Simulation summary

At the HSE06 level, HfTiN2S (I4mm) shows a volume of 18.2 Å³ per atom.
According to AM05, GaYAs2 (P-4m2) has a volume of 28.1 Å³ per atom.
At the r2SCAN level, ZnHg2Se3 (P3m1) (under 8 GPa pressure) (remark: without LO-TO splitting) shows a highest zone-center phonon frequency of 253 cm⁻¹.
According to r2SCAN, Ga3In4Sb7 (R3m) (remark: without LO-TO splitting) has a highest zone-center phonon frequency of 211 cm⁻¹.
At the PBEsol+D3(BJ) level, beryllium selenide (P42/mnm) (remark: doubtful: it includes the strain energy of another functional's geometry) shows a formation energy of -0.69 eV per atom.
At the rev-vdW-DF2 level, MoHfS3Te (P3m1) shows a density of states within about 0.2 eV of the Fermi level of 0.202 states/eV per atom.
At the HSE12s level, Ta3ZrGe4Te4 (I4mm) shows a calculated band gap of 0.00 eV.
At the r2SCAN level, Sr2SeH2 (I4/mmm) (remark: without LO-TO splitting) shows a highest zone-center phonon frequency of 959 cm⁻¹.
At the HSE06 level, δ-tungsten carbide (biaxial ε_∥ = -1.5%, (11-20) plane) shows a density of states within about 0.2 eV of the Fermi level of 0.095 states/eV per atom, an energy relative to the unstrained cell of 14.99 meV/atom and a mean in-plane stress, positive in tension of -16.06 GPa.
At the SCAN+rVV10 level, Sn6Si5Ge (Cm) (remark: doubtful) shows a mean electron effective mass of 0.12 electron masses.
According to MACE-MPA-0 (machine-learned potential), Al9NbTaTi (Fmm2) has a lowest optical phonon at the zone centre (negative if imaginary) of 102.5 cm⁻¹.
According to GW (G0W0@HSE06), BiBaLi (P63/mmc) (at the lattice parameters of LiBaSb) has a calculated band gap of 1.35 eV.